The reaction O-Zr(NEtMe)3* + N2H4 → O-Zr(NEtMe)2(NHNH2)* + HNEtMe (co-reactant's ligand exchange; following O-H* + Zr(NEtMe)4 → O-Zr(NEtMe)3* + HNEtMe; the grafted Zr is bonded to one O and one OH of the surface) on low-cristobalite SiO₂(101) carrying 4.9 single (Q³) SiOH groups per 100 Å² (simulation box cross-sectional area: 1.63 nm2) was studied in HSE06-D3(BJ)//r²SCAN+rVV10 (remark: r2SCAN+rVV10 missed its lab check on barriers; a barrierless path may exist; a higher saddle may lie on the way; a lower path may exist), where its reaction barrier with respect to the adsorbed initial state equals 0.81 eV and its transition state energy ETS referenced to the non-interacting reactants equals -0.07 eV.
The etch step (*Ge)3Ge(OH) + H2O(g) + H2O(g) → (*Ge)2Ge(OH)2 + *GeH + H2O(g) (H2O breaking the Ge-Ge back bond, with a second H2O as the proton's relay) on Ge(111) with a single hydrogen atom chemisorbed on each first-layer germanium atom (simulation box with 1.25 nm² in-plane area) was studied in rev-vdW-DF2//r²SCAN+rVV10 (remark: r2SCAN+rVV10 missed its lab check on barriers), where its activation energy Ea with respect to the adsorbed reactant state equals 2.55 eV, its transition state energy ETS referenced to the free reactants equals 1.69 eV and its reverse barrier from the adsorbed products equals 1.25 eV.